Sr2ZnAs2 (space group Cmc21), electrons | HSE06 + spin-orbit coupling | highest power factor over relaxation time (with a coefficient of at least 100 microvolt per K, 300 K): 1.5 ×10¹⁰ W/(m K² s) | highest power factor over relaxation time (with a coefficient of at least 100 microvolt per K, 600 K): 9.4 ×10¹⁰ W/(m K² s) | highest power factor over relaxation time (with a coefficient of at least 100 microvolt per K, 900 K): 19 ×10¹⁰ W/(m K² s)
ordered AgAlTe₁.₅S₀.₅ (space group C2), p-type transport | r²SCAN + spin-orbit coupling | highest power factor over relaxation time (300 K): 14 ×10¹⁰ W/(m K² s) | highest power factor over relaxation time (600 K): 25 ×10¹⁰ W/(m K² s) | highest power factor over relaxation time (900 K): 31 ×10¹⁰ W/(m K² s)
SnTiSr₂O₆ (space group C2/m), electrons as charge carriers | r²SCAN + spin-orbit coupling | highest power factor over relaxation time (300 K): 22 ×10¹⁰ W/(m K² s) | highest power factor over relaxation time (600 K): 29 ×10¹⁰ W/(m K² s) | highest power factor over relaxation time (900 K): 28 ×10¹⁰ W/(m K² s)
La₂Si₂O₇ (space group P2₁/c), electrons as charge carriers | HSE06 + spin-orbit coupling | highest power factor over relaxation time (300 K): 3.7 ×10¹⁰ W/(m K² s) | highest power factor over relaxation time (600 K): 9.2 ×10¹⁰ W/(m K² s) | highest power factor over relaxation time (900 K): 15 ×10¹⁰ W/(m K² s)